Calculated properties

Formula & Symmetry & System & Method & Remark & CBM effective mass [m_e] \\
\hline
Bi₂ClS₄Y & No. 12 & - & DFT (r2SCAN) & - & 0.29 \\
Mg₂PbSe₂Te & No. 71 & +0.75% axial strain in the [001] direction & DFT (r2SCAN) & - & 0.32 \\
N & No. 194 & pressurized to 0.5 GPa & HSE06+D3 & - & 1.46 \\
C₆H₆BrN & No. 11 & pressurized to 3 GPa & r²SCAN+rVV10 & doubtful & 2.70 \\
Li₅PS & No. 123 & - & DFT (LDA) & - & 0.52 \\
BiCa₂InS₅ & No. 36 & pressurized to 4 GPa & N12 & - & 0.31 \\
CaO₃Pd & No. 194 & pressurized to 8 GPa & DFT-PBEsol & - & 0.79 \\
CsO₄Rb₂Re & No. 121 & - & DFT-PBEsol & - & 0.95 \\
Ag₂As₂BaMgO₈ & No. 147 & - & LAK & - & 0.36 \\
C₄H₁₂Br₄FeAs & No. 216 & pressurized to 3 GPa & mBEEF & doubtful & 6.79 \\
LaInSeTe & R3m & - & BLYP & doubtful & 1.13 \\
F₃In₂P₃Sc₂ & No. 5 & +3% axial strain in the [010] direction & DFT (r2SCAN) & - & 0.30 \\
pseudowollastonite-type O₃SiSr & - & +2.4% axial strain in the [010] direction & DFT-PBEsol & - & 0.46 \\
H₄Si & No. 217 & -2.4% biaxial strain in (111), no Poisson relaxation & rVV10 & doubtful & 0.80 \\
AuF₆Ta & No. 148 & - & DFT-PBEsol & doubtful: it relaxed to a cell whose proportions differ from the given one's by over 8% & 0.80 \\
AsAu₂ScSe₄ & No. 82 & - & DFT (r2SCAN) & - & 0.41 \\
Si2N2O & Cmc21 & +1.2% shear strain between [100] and [010] & DFT (r2SCAN) & - & 0.46 \\
H₄₆N₂O₂Si₂₀Zn₂ & No. 2 & - & r²SCAN+D3(BJ) & - & 1.40 \\
AsLiRb₅Sb & No. 160 & in the K₅LiSbAs lattice & DFT (r2SCAN) & - & 0.20 \\
SSeTe₂Zn₄ & No. 8 & - & GLLB-SC & - & 0.13 \\
BeCd₄S₅ & No. 82 & under biaxial strain of +0.75% in the (001) plane & hybrid DFT (HSE06) & - & 0.20 \\
LaMoN₃ & No. 11 & under biaxial strain of +1% in the (001) plane & DFT (r2SCAN) & - & 1.17 \\
Sr3NiN2O & P4/mmm & - & DFT-PBEsol & doubtful: the gap is so narrow that the bands may be inverted & 2.83 \\
SnMgSeTe & P63mc & - & hybrid DFT (HSE06) & - & 0.33 \\
Ba₂MgO₆S & No. 225 & - & mBJ & - & 0.46 \\
Br₅MnSc & No. 15 & - & HISS & doubtful & 2.21 \\
GeHgNa₂S₄ & No. 121 & - & vdW-DF & - & 0.22 \\
CsK₃S₂ & No. 115 & - & LDA (VWN) & - & 0.34 \\
C₁₀H₈N₂ & No. 14 & pressurized to 3 GPa & DFT (LDA) & - & 4.18 \\
Ba₂S₄Si & No. 40 & in the Sr₂SiS₄ lattice & DFT-PBEsol & - & 0.85 \\
AlN₄Sc₂Y & No. 12 & +2% biaxial strain in (010), no Poisson relaxation & DFT (r2SCAN) & - & 0.34 \\
Br₄ITl₅ & No. 12 & under biaxial strain of +3% in the (001) plane & DFT (r2SCAN) & - & 0.35 \\